MoO2Cl2 (g) + 3 H2 (g) = Mo (s) + 2 HCl (g) + 2 H2O (g)
functional: rev-vdW-DF2
remark: this method missed its lab check, putting depositions too far uphill
electronic reaction energy: 0.51 eV
reaction free energy with each gas at 1 bar (200 °C): 0.72 eV
reaction free energy with each gas at 1 bar (300 °C): 0.69 eV
reaction free energy with each gas at 1 bar (400 °C): 0.66 eV

reaction Ru(CH3)Cp(CO)2(g) + 1/3 CH3OH(g) + 37/6 O2(g) → Ru(s) + 19/3 CO2(g) + 2 CO(g) + 14/3 H2(g)
functional: optB88-vdW//rev-vdW-DF2
remark: this method missed its lab check, putting depositions too far uphill
electronic reaction energy: -22.98 eV
reaction free energy with each gas at 1 bar (200 °C): -26.79 eV
reaction free energy with each gas at 1 bar (300 °C): -27.42 eV
reaction free energy with each gas at 1 bar (400 °C): -28.07 eV

reaction IrCp(CO)2(g) + 15/2 H2(g) → Ir(s) + 2 CO(g) + 5 CH4(g)
functional: r2SCAN+rVV10//rev-vdW-DF2
remark: this method missed its lab check, putting depositions too far uphill
electronic reaction energy: -5.48 eV
reaction free energy with each gas at 1 bar (200 °C): -3.96 eV
reaction free energy with each gas at 1 bar (300 °C): -3.86 eV
reaction free energy with each gas at 1 bar (400 °C): -3.73 eV

reaction AlH3(N(CH3)3)(g) + 1/2 [RhCl(CO)2]2(g) → Rh(s) + AlCl(g) + N(CH3)3(g) + 2 CO(g) + 3/2 H2(g)
functional: RPBE//rev-vdW-DF2
remark: this method missed its lab check, putting depositions too far uphill
electronic reaction energy: 1.80 eV
reaction free energy with each gas at 1 bar (200 °C): -1.01 eV
reaction free energy with each gas at 1 bar (300 °C): -1.55 eV
reaction free energy with each gas at 1 bar (400 °C): -2.08 eV

the reaction 3/2 Al(CH3CH(CH2)CH3)3(g) + CoCp2(g) → CoAl(s) + 1/2 AlCp(g) + 3/2 CpH(g) + 3/2 CH3CH(CH3)CH3(g) + 3 CH3C(CH2)CH3(g)
functional: rev-vdW-DF2
remark: this method missed its lab check, putting depositions too far uphill
electronic reaction energy: -0.23 eV
reaction free energy with each gas at 1 bar (200 °C): -3.29 eV
reaction free energy with each gas at 1 bar (300 °C): -3.89 eV
reaction free energy with each gas at 1 bar (400 °C): -4.47 eV

reaction 4 [Al(N(CH3)2)3]2(g) + Ta(CH3)3Cl2(g) → Al3Ta(s) + 3 Al(N(CH3)2)2(CH3)(g) + 2 Al(N(CH3)2)2Cl(g) + 7 HN(CH3)2(g) + 7 CH3NCH2(g)
functional: optB88-vdW//rev-vdW-DF2
remark: this method missed its lab check, putting depositions too far uphill
electronic reaction energy: 18.30 eV
reaction free energy with each gas at 1 bar (200 °C): 5.44 eV
reaction free energy with each gas at 1 bar (300 °C): 2.95 eV
reaction free energy with each gas at 1 bar (400 °C): 0.49 eV

reaction WCl5(g) + 9/2 SiH2I2(g) → WSi2(s) + 5/2 SiCl2(g) + 9 HI(g)
functional: RPBE//rev-vdW-DF2
remark: this method missed its lab check, putting depositions too far uphill
electronic reaction energy: 4.92 eV
reaction free energy with each gas at 1 bar (200 °C): 0.78 eV
reaction free energy with each gas at 1 bar (300 °C): 0.03 eV
reaction free energy with each gas at 1 bar (400 °C): -0.73 eV

reaction Ta((CH3)3CN)(N(CH3)2)3(g) + 4 SiH3Cl(g) → TaSi2(s) + CH3C(CH2)CH3(g) + 2 CH3NCH2(g) + 2 SiCl2(g) + 2 HCN(g) + 19/2 H2(g)
functional: r2SCAN+rVV10//rev-vdW-DF2
remark: this method missed its lab check, putting depositions too far uphill
electronic reaction energy: 10.50 eV
reaction free energy with each gas at 1 bar (200 °C): 1.80 eV
reaction free energy with each gas at 1 bar (300 °C): 0.28 eV
reaction free energy with each gas at 1 bar (400 °C): -1.27 eV

reaction 2 TiSi2(s) + TiF4(g) → 3 TiSi(s) + SiF4(g)
functional: r2SCAN+rVV10//rev-vdW-DF2
remark: this method missed its lab check, putting depositions too far uphill
electronic reaction energy: -1.02 eV
reaction free energy with each gas at 1 bar (200 °C): -0.81 eV
reaction free energy with each gas at 1 bar (300 °C): -0.77 eV
reaction free energy with each gas at 1 bar (400 °C): -0.74 eV

reaction MoCl5(g) + 2 SiCl4(g) + 13/2 H2(g) → MoSi2(s) + 13 HCl(g)
functional: r2SCAN+rVV10//rev-vdW-DF2
remark: this method missed its lab check, putting depositions too far uphill
electronic reaction energy: 5.58 eV
reaction free energy with each gas at 1 bar (200 °C): 3.03 eV
reaction free energy with each gas at 1 bar (300 °C): 2.50 eV
reaction free energy with each gas at 1 bar (400 °C): 1.97 eV